decomposition of adsorbed CHCHCCO to adsorbed CHCHC and adsorbed CO on the Ir(100) surface / r2SCAN+rVV10//rev-vdW-DF2 (remark: the same calculation in rev-vdW-DF2 missed its lab check) / intrinsic activation energy of the surface step, from the adsorbed reactant: 0.41 eV
the reaction (CH3)2NNH2* → N(CH3)2* + NH2* on Ru(0001) precovered with 1.3 cod per nm², 1.59 nm² cell, cod: 1,5-cyclooctadiene / RPBE//rev-vdW-DF2 / intrinsic activation energy of the surface step, from the adsorbed reactant: 0.28 eV